Simulation summary

GaHgITe in No. 156 by rVV10 → elastic constant C44 10.97 GPa, Poisson's ratio (Hill average) 0.285